- Bi₂Zn₂Ba (I4/mmm), P incorporated on the Bi sublattice, 25% P: r²SCAN lattice constant a 4.993 Å, lattice constant c 10.62 Å, mean distance from the doped site to its 4 nearest neighbours 2.623 Å, change in volume per atom -7.120 %
- Ca2Ag3AlSn4 (P-4m2), neutral Ag interstitial, 30-atom cell: GGA-PBEsol density of states within about 0.4 eV of the Fermi level 0.230 states/eV per atom
- IrRuY₈Se₆ (Immm): r²SCAN mean distance from Ru to its 6 nearest neighbours 2.752 Å
- Ga₃In₅Se₅S₃ (Cm): r2SCAN+D3(BJ) lattice constant a 33.63 Å, lattice constant b 3.854 Å, lattice constant c 6.675 Å, β of the conventional cell 101.0 °
- Mo₅Ge₃C (P6₃/mcm): r²SCAN density of states within about 0.4 eV of the Fermi level 0.694 states/eV per atom
- α-P3N5 (C2/c), As substituting for P (site 1 of 2), 1 in 12: r²SCAN lattice constant a 8.179 Å, lattice constant b 5.847 Å, lattice constant c 9.267 Å, mean distance from the doped site to its 4 nearest neighbours 1.744 Å, change in volume per atom 1.347 %
- MgZr2In (I4/mmm), (100) surface, 4.4 Å film: HSE (remark: doubtful: it includes the strain energy of another functional's geometry) surface energy 1.4 J/m²
- Ge2BiSbTe6 (Cm): r²SCAN density of states within about 0.4 eV of the Fermi level 0.335 states/eV per atom
- YLa₂Sb₂ (P4/mbm): GGA-PBEsol volume 30 Å³ per atom
- ZnRhHf₂(110) (P4/mmm), 11.6 Å film: v2-sregTM work function 4.3 eV
- Al₄PtFe₃ (P4/mmm): BLYP density of states within about 0.4 eV of the Fermi level 0.780 states/eV per atom, spin polarisation near the Fermi level -37.51 %, largest spin moment on one atom 0.549 μB
- Y₈As₃Te₄Se (R3̄m), neutral vacant As site, 32-atom cell: r2SCAN+SOC density of states within about 0.4 eV of the Fermi level 0.424 states/eV per atom
- ZnCaSrAs₂ (Cmc2₁), Si incorporated on the As sublattice (6-fold site), 1 in 12: GGA-PBEsol calculated widest gap near the Fermi level 0.428 eV, calculated gap between filled and empty levels 0.000 eV
- NbTa₁₁ (C2/m), neutral vacant Ta site (site 2 of 5), 36-atom cell, Ta-rich: GGA-PBEsol formation energy 3.3 eV
- BiSm₂O₂ (I4/mmm): r²SCAN magnetic moment 2.0 μB per atom
- ZnCoMn₂ (P4mm), Ir incorporated on the Co sublattice, 1 in 8: r²SCAN density of states within about 0.4 eV of the Fermi level 0.692 states/eV per atom, spin polarisation near the Fermi level 29.75 %, net spin moment of the cell 51.67 μB, largest spin moment on one atom 3.185 μB
- GaIn₃Se₄ (Cm): HSE06+D3(BJ) calculated widest gap near the Fermi level 1.287 eV, calculated gap between filled and empty levels 1.287 eV
- PtFe₃(0001) (R3̄m), 5.2 Å film: GGA-PBEsol density of states within about 0.2 eV of the Fermi level 0.877 states/eV per atom, spin polarisation near the Fermi level -41.49 %, largest spin moment on one atom 2.932 μB
- AlTi₅Rh₂Cu₄ (I4mm): MACE-MPA-0 (machine-learned potential) formation energy -0.4 eV per atom
- AlInSc₂N₄ (Cmmm): HSE calculated widest gap near the Fermi level 2.070 eV, calculated gap between filled and empty levels 2.070 eV
- AlB2-type magnesium diboride(101̄1) (P6/mmm), 12.7 Å film: optB86b-vdW density of states within about 0.2 eV of the Fermi level 0.249 states/eV per atom
- Cd4SnS5 (I4/mmm): HSE (remark: doubtful: it includes the strain energy of another functional's geometry) formation energy -0.6 eV per atom
- Ru₄Y₅Ca(101) (P4/mmm), 10.0 Å film: rMS-RPBEl density of states within about 0.2 eV of the Fermi level 0.902 states/eV per atom
- Au2GaTe3 (Cc): r²SCAN formation energy -0.2 eV per atom
- TaNi4Al5 (P4/mmm), (101) surface, 11.2 Å film: HSE (remark: doubtful: it includes the strain energy of another functional's geometry) surface energy 2.4 J/m²
- Sc₅Ge₃ (Fmmm), neutral interstitial H atom, 32-atom cell: DFT-LDA density of states within about 0.4 eV of the Fermi level 1.027 states/eV per atom
- Pd7AlGe2 (I4/mmm): PET-MAD-S 1.6 (machine-learned potential) volume 16 Å³ per atom
- VMoS₃Se (Cm), two-dimensional crystal, 1 layer: rVV10 density of states within about 0.2 eV of the Fermi level 0.649 states/eV per atom
- ZrSe₃ (zirconium triselenide) (P2₁/m), Zn incorporated on the Se sublattice (site 2 of 3), 1 in 24: DFT-LDA (remark: doubtful: it includes the strain energy of another functional's geometry) substitution energy -0.2 eV
- CdKSbCl₆ (P312), neutral Sb interstitial, 27-atom cell: GGA-PBEsol net spin moment of the cell 1 μB, largest spin moment on one atom 0.234 μB
- Pt₂Mo (Cmcm), Pb incorporated on the Mo sublattice, 1 in 12: HSE density of states within about 0.4 eV of the Fermi level 0.430 states/eV per atom
- Cu₅HfSc₄ (P4/mmm): PET-OMAD-S (machine-learned potential) lowest optical phonon at the zone centre (negative if imaginary) 51.19 cm⁻¹